When a K-on-Al substitution (K_{Al}) in ordered Ga₀.₁₂₅Al₀.₈₇₅N (space group Cm, No. 8) (chemically ordered alloy, 2a site, 4 N neighbors, mean bond length 1.90 Å) is calculated with DD-RSH-CAM, the distance from the K atom to its nearest neighbour, N (charge -1) is 2.29 Å, the displacement of the K atom from the lattice site (charge -1) is 0.19 Å, the distance from the K atom to its nearest neighbour, N (charge -2) is 2.37 Å and the displacement of the K atom from the lattice site (charge -2) is 0.12 Å.